Computed values

hydroxylated cubic bixbyite In<sub>2</sub>O<sub>3</sub>(111) (3.4 bridging OH/nm²), adsorbed product of the step O-H* + Ti(OiPr)4 → O-Ti(OiPr)3* + iPrOH, adsorption density 0.56 nm⁻² by r²SCAN on r²SCAN+rVV10 geometries (remark: the product may have lower forms) => shift of the vacuum level by the adsorbate (relative to the adsorbate-free surface) -0.30 eV